First-principles data

c-Si, diffusion of Si-site B via Si vacancies, path: the lowest for long-range travel, charge 0 | HSE06 hybrid DFT (remark: a rival form or path lies close; the same calculation in r2SCAN missed its lab check) | migration volume (positive if pressure raises the barrier): -9.0 Å^3 | lowest slope of migration energy vs. tensile biaxial strain in the (001) plane among hop orientations: 53 meV/% | dE_m/dε for in-plane biaxial strain, (001) plane (ε > 0 in tension, max. over orientations): 78 meV/% | min. dE_m/dε over orientations (uniaxial stress ∥ [110], tensile ε > 0): -78 meV/% | max. dE_m/dε over orientations (uniaxial stress ∥ [110], tensile ε > 0): 148 meV/%